| formula | space group | method | remark | second-order NLO tensor element d14 [pm/V] |
|---|---|---|---|---|
| BaAu2SiSe4 | I222 | r2SCAN | signs depend on the cell's orientation | 12.7 |